Calculated properties

| Formula | System | Functional | Remark | Result |
|---|---|---|---|---|
| uncovered (110) surface of GeO2 with the rutile structure | ordered monolayer of the carboxylic acid C9H18O2 (R-COOH → RCOO* + H*, R = octyl, H* on a surface anion), 4.2 molecules per nm², 3 per cell | BEEF-vdW on rev-vdW-DF2 geometries | this kind of calculation missed its lab check; sensitive to the slab's thickness; such changes were mostly too negative; protons moved, so the layer isn't quite the equation's product | work function shift ΔΦ on coating (vacuum-level step, excluding band bending) -2.43 eV |
| hexagonal 4H-SiC(0001) with one OH per top-layer Si | ordered monolayer of the aminosilane C16H37NSi (O-H* + R-SiMe2(NMe2) → O-SiMe2R* + HNMe2, R = dodecyl) | optB88-vdW on rev-vdW-DF2 geometries | this kind of calculation missed its lab check; on the hexagonally stacked one of this polytype's two terraces; at one density or more, the reference surface relaxed to a lower form | surface coverage that minimizes the energy per molecule (out of 2.04, 2.44 and 3.05) 2.04 molecules/nm² |